{"compound": "Ni6Au2Sn9Pb3", "space_group": "#6", "method": "PBEsol", "DOS within ~0.4 eV of EF [states/eV per atom]": 0.414, "mixing enthalpy with respect to R-3m Ni3AuSn6 and R-3m Ni3AuPb6 [meV per atom]": 12.55}
{"compound": "CaPtSi", "space_group": "#198", "system": "Sn on the Si site, 1 out of 16", "method": "PBEsol", "DOS within ~0.4 eV of EF [states/eV per atom]": 0.327}
{"compound": "CaCuSn", "space_group": "#157", "method": "rVV10", "DOS within ~0.4 eV of EF [states/eV per atom]": 0.475}
{"compound": "Zr10ZnCdPb6", "space_group": "#162", "method": "LAK", "DOS within ~0.4 eV of EF [states/eV per atom]": 0.676}
{"compound": "SnGeSi4", "space_group": "#156", "system": "neutral Si vacancy (site 7 of 8), 36-site supercell", "method": "PBEsol", "DOS within ~0.4 eV of EF [states/eV per atom]": 0.168}
{"compound": "WAl12", "space_group": "#204", "system": "La on the W site, 1 out of 4", "method": "MS0", "DOS within ~0.4 eV of EF [states/eV per atom]": 0.389}
{"compound": "Hf4ZrBN4", "space_group": "I4/m", "method": "AM05", "DOS within ~0.4 eV of EF [states/eV per atom]": 0.246}
{"compound": "Au3Ag3In2", "space_group": "#156", "system": "neutral antisite Ag on the In sublattice (next to 3 Ag and 6 In), 32-site supercell", "method": "HSE06", "DOS within ~0.4 eV of EF [states/eV per atom]": 0.258}
{"compound": "FePt3Ni12", "space_group": "#139", "system": "neutral Pt vacancy (site 2 of 2), 32-site supercell", "method": "r2SCAN", "DOS within ~0.4 eV of EF [states/eV per atom]": 0.934, "spin polarization near EF [%]": -66.74, "net spin magnetic moment per cell [μ_B]": 26.63, "highest spin moment of any atom [μ_B]": 3.288}
{"compound": "TaNbSn4", "space_group": "#140", "system": "As on the Sn site, 1 out of 16", "method": "HSE06", "DOS within ~0.4 eV of EF [states/eV per atom]": 0.424}
{"compound": "TaWCr4", "space_group": "#216", "method": "LDA", "DOS within ~0.4 eV of EF [states/eV per atom]": 1.279}
{"compound": "SrRhCoO6", "space_group": "#149", "system": "neutral interstitial Co, 27-site supercell", "method": "r2SCAN", "remark": "doubtful: the average over energy may be far from the value at the Fermi level itself, and can even change the other way", "DOS within ~0.4 eV of EF [states/eV per atom]": 0.511, "spin polarization near EF [%]": -26.79}
{"compound": "LaNi4Au", "space_group": "#187", "system": "neutral Ni vacancy (8-fold site), 36-site supercell", "method": "r2SCAN", "DOS within ~0.4 eV of EF [states/eV per atom]": 0.805, "spin polarization near EF [%]": -48.68, "highest spin moment of any atom [μ_B]": 0.481}
{"compound": "BaSr4Ca8", "space_group": "#12", "method": "HISS", "DOS within ~0.4 eV of EF [states/eV per atom]": 0.902}
{"compound": "Pt4Cu2Al9", "space_group": "P-1", "system": "Ag substituting for Cu, 1 in 4", "method": "r2SCAN", "DOS within ~0.4 eV of EF [states/eV per atom]": 0.202}
{"compound": "YRh2Zn3", "space_group": "#191", "system": "neutral Rh vacancy, 36-site supercell", "method": "HSE06", "DOS within ~0.4 eV of EF [states/eV per atom]": 0.413}